DFT results

We ran r2SCAN with spin–orbit coupling on LaSe2F (space group P-1) and found that its spin splitting ΔEVB is 0.00 meV, its valence-band spin-splitting coefficient α is 0.00 eV Å, its conduction-band spin splitting is 0.00 meV and its linear spin-splitting coefficient of the conduction band is 0.00 eV Å.

We ran r2SCAN+rVV10 on Cu2TaS4 (space group P-42m, No. 111) and found that its unscreened plasma energy of the conduction electrons is 1.54 eV, its minimum unscreened ħω_p over polarizations is 1.42 eV, its lowest bulk plasmon energy is 19.40 eV, its solar energy absorption of an opaque layer is 79 %, its VLT (10 nm film) is 82 % and its bandwidth of hyperbolic dispersion is 0.00 eV.

We ran r2SCAN on Mn2In9 (space group P21/c) and found that its volume is 23.6 A^3/atom.

When CuB2O4 (space group I-42d) is calculated with r2SCAN, the band gap pressure coefficient is 0.2 meV/GPa, the computed hydrostatic deformation potential of the gap (dE_g/dlnV) is -0.04 eV, the computed derivative of the smallest direct gap with respect to ln V is -0.11 eV, the log-log slope of magnetic moment versus volume is 0.01 and the inverse volume compressibility is 189 GPa.

We ran r2SCAN on TiTa2W2Mo4 (space group C2/m, No. 12) and found that its Mo 4d orbital occupancy per atom is 5.3 and its molybdenum 4d band centre (filled states only, Fermi level at zero) is -2.27 eV.

When the 119Sn Mössbauer resonance in Ba3MgSn3 (space group C2/m, No. 12) is calculated with r2SCAN, the average Mössbauer isomer shift (IS) referenced to CaSnO3 or SnO2 is 1.97 mm/s.

When Sc5Mg (space group Cm, No. 8) is calculated with r2SCAN, the log-log slope of magnetic moment versus volume is 0.57 and the inverse volume compressibility is 52.9 GPa.

When TaFeIrZn (space group F-43m, No. 216) is calculated with r2SCAN, the largest magnetic moment from the spin density integrated over an atomic sphere is 2.37 μ_B.

When BaNiSbH2 (space group P6_3/mmc, No. 194) is calculated with r2SCAN, the wavelength at the reflectance minimum is 400 nm and the R at the reflectance dip is 20 %.

When Pr3OsO7 (space group Cmcm, No. 63) is calculated with r2SCAN, the μ_net without 4f moments is 0.00 μB per formula unit.

When HgBeTe2 (space group P-4m2, No. 115) is calculated with r2SCAN+rVV10 shifted to the HSE06 gap, the refractive index extrapolated to infinite wavelength is 3.00, the ε∞ is 8.98, the n at 589 nm is 3.52, the static electronic birefringence is 0.096, the optical birefringence at 589 nm is 0.097 and the direct-transition absorption onset at α = 1 × 10⁴ cm⁻¹ is 1.58 eV.

We ran r2SCAN on ScZr3C2 (space group P-3m1, No. 164) and found that its reflectivity (450 nm) is 35 %, its reflectivity (550 nm) is 29 %, its reflectivity (633 nm) is 39 % and its reflectivity (650 nm) is 41 %.